Simulation summary

crystal & space group & system & functional & result \\
\hline
rutile SnO2 & P42/mnm & +2% biaxial strain in the (001) plane, other dimensions held & PBE+D3 & elastic strain energy 9.703 meV/atom; mean in-plane stress (negative in compression) 5.795 GPa \\
BaMn2As2 (barium manganese arsenide) & I4/mmm & +3% biaxial strain in the (110) plane & SevenNet-0 (machine-learned potential) & elastic strain energy 9.032 meV/atom; mean in-plane stress (negative in compression) 2.141 GPa \\
ordered Ba0.5Sr0.5F2 & P4/mmm & +2% biaxial strain in the (100) plane & PBE & elastic strain energy 4.545 meV/atom; mean in-plane stress (negative in compression) 1.894 GPa \\
Al2GaP3 & Cm & +1.5% uniaxial strain along [001] & CHGNet 0.3.0 (machine-learned potential) & elastic strain energy 0.736 meV/atom; uniaxial stress (tension positive) 0.737 GPa \\
rock-salt lead monoselenide & Fm-3m & +2% biaxial strain in the (111) plane, other dimensions held & PET-OMAD-S (machine-learned potential) & elastic strain energy 6.980 meV/atom; mean in-plane stress (negative in compression) 1.885 GPa \\
AsClCuGa & Cc & -0.75% uniaxial strain along [010] & MACE-MPA-0 (machine-learned potential) & elastic strain energy 0.102 meV/atom; uniaxial stress (tension positive) -0.188 GPa \\
Sn4GeS3Te2 & R3m & +1% biaxial strain in the (0001) plane, other dimensions held & PBE & elastic strain energy 1.653 meV/atom; mean in-plane stress (negative in compression) 0.960 GPa \\
ordered Cd0.5Zn0.5S & P3m1 & +1.2% biaxial strain in the (10-10) plane & Stillinger-Weber (force field) & elastic strain energy 2.799 meV/atom; mean in-plane stress (negative in compression) 1.636 GPa \\
Ni5Ge3 & C2/c & -1% biaxial strain in the (100) plane & PET-MAD-S 1.6 (machine-learned potential) & elastic strain energy 1.672 meV/atom; mean in-plane stress (negative in compression) -2.214 GPa \\
bronze-phase titanium(IV) oxide & - & +1.5% biaxial strain in the (100) plane & PBEsol & elastic strain energy 4.537 meV/atom; mean in-plane stress (negative in compression) 4.197 GPa \\
ordered Ge0.75Si0.25 & R-3m & +1.5% biaxial strain in the (0001) plane, other dimensions held & r²SCAN & elastic strain energy 6.236 meV/atom; mean in-plane stress (negative in compression) 2.899 GPa \\
ordered Ba0.5Sr0.5TiO3 & P4mm & -1.5% biaxial strain in the (001) plane & optB88-vdW & elastic strain energy 5.112 meV/atom; mean in-plane stress (negative in compression) -4.337 GPa \\
alpha-trisilicon tetranitride & - & -1.5% biaxial strain in the (11-20) plane, other dimensions held & PET-OMAD-S (machine-learned potential) & elastic strain energy 8.165 meV/atom; mean in-plane stress (negative in compression) -8.480 GPa \\
24R-carborundum & - & +3% biaxial strain in the (0001) plane, other dimensions held & MEAM (force field) & elastic strain energy 32.35 meV/atom; mean in-plane stress (negative in compression) 15.70 GPa \\
ScInSi2O7 & C2 & +3% uniaxial strain along [010], other dimensions held & LDA & elastic strain energy 6.971 meV/atom; uniaxial stress (tension positive) 6.402 GPa \\
BiLi2NbO6 & R3 & +1.2% biaxial strain in the (0001) plane & MACE-MPA-0 (machine-learned potential) & elastic strain energy 2.439 meV/atom; mean in-plane stress (negative in compression) 2.562 GPa \\
In6NP3Sb2 & P3m1 & -1.6% uniaxial strain along [1-100] & PET-OMat-S (machine-learned potential) & elastic strain energy 1.150 meV/atom; uniaxial stress (tension positive) -0.837 GPa \\
ordered Sn0.2Si0.3Ge0.5 & C2 & -2% uniaxial strain along [100] & PBEsol & elastic strain energy 3.220 meV/atom; uniaxial stress (tension positive) -2.081 GPa \\
ordered PbS0.125Se0.875 & Amm2 & +2% uniaxial strain along [100] & GFN1-xTB (tight binding) & elastic strain energy 8.560 meV/atom; uniaxial stress (tension positive) 5.099 GPa \\
Pb4Sn3Te7 & C2/m & +3% uniaxial strain along [100], other dimensions held & PBE & elastic strain energy 8.565 meV/atom; uniaxial stress (tension positive) 2.515 GPa \\
ordered Mg0.25Zn0.75O & P-4m2 & +3% uniaxial strain along [110] & PBEsol & elastic strain energy 2.041 meV/atom; uniaxial stress (tension positive) 1.983 GPa \\
CdHgMg2Se4 & Pmm2 & +3% shear strain between [010] and [100] & PET-OMAD-S (machine-learned potential) & elastic strain energy 0.622 meV/atom; shear stress τ 0.240 GPa \\
GeSi7 & Pm & -2.4% uniaxial strain along [001] & Tersoff (force field) & elastic strain energy 5.158 meV/atom; uniaxial stress (tension positive) -3.346 GPa \\
B4 magnesium selenide & - & +4.5% biaxial strain in the (11-20) plane, other dimensions held & PBEsol & elastic strain energy 31.06 meV/atom; mean in-plane stress (negative in compression) 4.039 GPa \\